Formula & Symmetry & Case & Functional & Remark & Result & measured \\
\hline
alpha-copper(II) orthovanadate & - & substitutional Br on the O site (site 2 of 4), on 1 of 16 sublattice sites & B3LYP & - & calculated occupied-unoccupied gap 0.695 eV; total magnetic moment per cell 5 μ_B; max. atomic spin moment m$_{s}$ 0.723 μ_B & - \\
MgSc2N & P63/mmc & (10-10) surface, 11.1 Å film & LDA & doubtful: it includes the strain energy of another functional's geometry & surface energy 1.6 J/m2 & - \\
chalcopyrite copper gallium diselenide & - & - & HSE06 & - & calculated largest E$_{g}$ near the Fermi energy 1.355 eV; calculated occupied-unoccupied gap 1.355 eV & band gap = 1.7 eV (chalcopyrite) \\
SrPt$_{2}$ZnIn & I$\bar{4}$m2 & substitutional Hg on the Zn site, on 1 of 5 sublattice sites & r²SCAN & - & unit-cell parameter a 4.302 Å; unit-cell parameter c 11.74 Å; mean dopant-site bond length (CN = 8) 2.948 Å; relative change in volume per atom 1.491 % & - \\